{"compound": "diamond cubic Si", "space_group": "#227", "system": "C–C complex (C_Si–C_i)", "method": "DFT-HSE06", "remark": "another spin is within 0.1 eV", "total magnetic moment in charge state 0 [Bohr magnetons]": 2}
{"compound": "Zn2Sn2AsP3", "space_group": "C2", "system": "(100) surface, ending in half a plane of P over ZnSn", "method": "DFT-r2SCAN", "surface energy γ [J m-2]": 0.86}
{"compound": "monoclinic WO2", "space_group": "P21/c", "system": "(010) surface, ending in O over O and W", "method": "r2SCAN+U", "surface energy γ [J m-2]": 1.74}
{"compound": "InCa3P3", "space_group": "#62", "system": "Ca on the In site (CaIn), in the growth environment that most promotes this defect", "method": "r2SCAN with HSE06 band edges", "remark": "further charges may be stable", "E_f(q = 0, EF = E_VBM) [eV]": 1.28, "E_f(q = -1, EF = E_VBM) [eV]": 1.36}
{"compound": "Zn4SeS3", "space_group": "#215", "method": "DFT-r2SCAN", "average volume per atom [Å³ per atom]": 20.3}
{"compound": "MgSrF4", "space_group": "#36", "system": "Mg-site Li (LiMg)", "method": "r2SCAN with HSE06 band edges", "remark": "further charges may be stable", "emission FWHM at 300 K for electron capture in charge state 0 [eV]": 1.08}
{"compound": "NaAg2IrBr8", "space_group": "P-1", "method": "r2SCAN+rVV10", "density of states at the Fermi level with spin-orbit coupling [per eV per atom]": 0.36}
{"compound": "zinc-blende GaP", "space_group": "F-43m", "system": "O on P's site next to a vacancy of P", "method": "DFT-HSE06", "remark": "the host may rearrange around O_P–v_P(+2); O_P–v_P can rearrange into a lower defect", "metastable (2+/1+) level relative to the valence band maximum [eV]": 0.70, "metastable (2+/1+) level's depth below the conduction band minimum [eV]": 1.53}